We ran transition-state theory on r²SCAN+rVV10 on the reaction PCl3 → PCl2* + Cl* (opening one of the surface's Si-O bonds) on dried a-SiO2 with strained, exposed Si sites and 1.4 free OH/nm² (1.45 nm² cell, gas at 10 Pa) (remark: this method missed its lab check on sticking probabilities; one patch of a glass that a learned potential made; the product can fall back, so it assumes a further step that takes 1 s; the slab has a lower form) and found that its log₁₀ of the net reaction rate per surface site (s⁻¹) at 150 °C, side reactions ignored is 0.4, its log₁₀ of the net reaction rate per surface site (s⁻¹) at 250 °C, side reactions ignored is 0.2, its log₁₀ of the net reaction rate per surface site (s⁻¹) at 350 °C, side reactions ignored is -0.7 and its log₁₀ of the net reaction rate per surface site (s⁻¹) at 450 °C, side reactions ignored is -2.4.